reaction Ru(C6H6)(chd)* → Ru(chd)* + C6H6* on Ru(0001) precovered with 10.1 H per nm², 1.59 nm² cell, chd: 1,3-cyclohexadiene; r2SCAN+rVV10//rev-vdW-DF2 (remark: the same calculation in rev-vdW-DF2 missed its lab check on clean surfaces' barriers; the search may have missed a lower arrangement of the layer; the path may rise further; only an estimate, as no saddle converged); activation barrier from the adsorbed reactant 0.82 eV